LuBaLiO3 in Cmcm, no. 63, temperature: 400, grain: 100 by Boltzmann equation in PET-MAD, on a structure that the potential relaxed and DFT didn't -> fractional contribution of the wave-like channel to κph at T = 400 K from the BTE using a machine-learning potential (MLP) 10 %, four-phonon scattering rate normalized to the total rate for heat-carrying phonons at 400 K (BTE with MLP force constants) 9 %, phonon mean free path at 50% cumulative lattice thermal conductivity at 400 K (BTE, machine-learning potential) 8.8 nm, orientationally averaged lattice thermal conductivity κ_lat with grain-boundary scattering (d = 100 nm, T = 400 K, ML potential, BTE) 2.73 W m⁻¹ K⁻¹